Within r²SCAN+D3(BJ), hexagonal SrHOBr (11-20) (space group P6₃mc) (8.3 Å film) is found to have a surface energy of 0.54 J/m². Within DD-PBE0, a neutral F-site vacancy (VF) (site 3 of 3) in triclinic Cs₃YF₆ (space group P-1) (30-atom cell) is found to have a theoretical widest gap near the Fermi level of 7.309 eV, a theoretical gap between filled and empty levels of 2.755 eV and a net spin moment of the cell of 1 μB. Within r2SCAN, Cs on the Ba site (CsBa) (site 3 of 3) in hexagonal Ba₄Nb₂O₉ (space group P6₃/m) (1 in 8) is found to have a substitution energy of 4.39 eV. Within HSE06, monoclinic InAl₂GaP₃As (space group Pm) is found to have a density of 3.794 g/cm³, a mean distance to the nearest neighbour of 2.396 Å, a lattice constant a of 6.529 Å, a lattice constant b of 3.966 Å, a lattice constant c of 6.870 Å and a β of the conventional cell of 90.03 °. Cd on the Ga site (CdGa) in tetragonal CaAg₂Ga₂ (space group I4/mmm) (1 in 18) was studied in HSE06, where its substitution energy equals 0.44 eV. Within HSE06, pyroxene-type BiGaO₃ is found to have a theoretical widest gap near the Fermi level of 3.148 eV and a theoretical gap between filled and empty levels of 3.148 eV. monoclinic Cd₅Pb₃Sn₂Se₄Te₆ (space group C2) was studied in HSE06 (remark: doubtful: it includes the strain energy of another functional's geometry), where its energy of mixing from Pb4SnSe2Te3 and Cd4SnSe2Te3 in the Imm2 structure equals 16.09 meV/atom. Sn substituting for Au in TiAu4 (space group C2/m) (1 in 24) was studied in HISS, where its density of states within about 0.4 eV of the Fermi level equals 0.379 states/eV per atom. Within r2SCAN, tetragonal La₆ZnIn (1 0 0) (space group I4/mmm) (5.3 Å film) is found to have a density of states within about 0.2 eV of the Fermi level of 1.425 states/eV per atom. Within r2SCAN, trigonal Cu₂InGaO₄ (space group P-3m1) is found to have a lattice constant a of 3.137 Å and a lattice constant c of 11.59 Å. Within WC, tetragonal BaNiSi (1 0 0) (space group P4/nmm) (10.0 Å film) (remark: doubtful: it includes the strain energy of another functional's geometry) is found to have a surface energy of 0.80 J/m². Cu substituting for Rh (14-fold site) in Ti2FeRh5B2 (space group P4/mbm) (1 in 20) was studied in HSE06, where its density of states within about 0.4 eV of the Fermi level equals 0.282 states/eV per atom, its spin polarisation near the Fermi level equals 0.94 %, its net spin moment of the cell equals 16.83 μB and its largest spin moment on one atom equals 3.482 μB. Within PBEsol, neutral antisite Pd on the Sn sublattice (PdSn) (site 5 of 5) in trigonal PdAu₂Cu₄Sn₅ (space group P3m1) (36-atom cell, from the pure elements) (remark: doubtful) is found to have a formation energy of 0.35 eV. orthorhombic Hf₂CrN₃ (0 0 1) (space group Immm) (9.2 Å film) was studied in r2SCAN, where its work function equals 3.77 eV. S on the P site (SP) (next to 1 P and 3 Pd) in rhombohedral Pd₃AuP₈ (space group R-3) (12.5% S) was studied in LAK, where its density of states within about 0.4 eV of the Fermi level equals 0.386 states/eV per atom. Within SevenNet-0 (machine-learned potential), cubic Mn₄GeS₈ (space group F-43m) is found to have a volume of 18.4 Å³ per atom. orthorhombic Hg₂ZnS₃ (space group Cmc2₁) was studied in HSEsol, where its theoretical smallest direct gap equals 1.139 eV and its hole mass (harmonic mean over directions) equals 0.266 m_e. Ag on the Hg site (AgHg) in rhombohedral SrHgO₂ (space group R-3m) (1 in 7) was studied in MS1 (remark: doubtful: it includes the strain energy of another functional's geometry), where its substitution energy equals 1.69 eV. monoclinic SrCaPtLi (space group Cm) was studied in PET-OMat-S (machine-learned potential), where its formation energy equals -0.51 eV per atom. Within LDA, the (100) surface of YOs2Si2 (space group I4/mmm) (6.2 Å film) is found to have a density of states within about 0.2 eV of the Fermi level of 0.787 states/eV per atom. Within LDA, Sb on the Si site (SbSi) (site 5 of 7) in rhombohedral GeSi₁₅ (space group R3) (1 in 30) (remark: doubtful: it includes the strain energy of another functional's geometry) is found to have a substitution energy of 0.60 eV. Within LDA+U, Hg on the Ag site (HgAg) in tetragonal LiAgSO₄ (space group I-4) (1 in 5) is found to have a theoretical widest gap near the Fermi level of 1.919 eV and a theoretical gap between filled and empty levels of 0.136 eV. monoclinic aluminum oxide (0 1 0) (space group P2₁/c) (18.0 Å film) was studied in mBEEF, where its ionization energy equals 7.77 eV. Within HISS, triclinic Pd₂SiGe₅P₄ (space group P1) is found to have a volume of 18.0 Å³ per atom.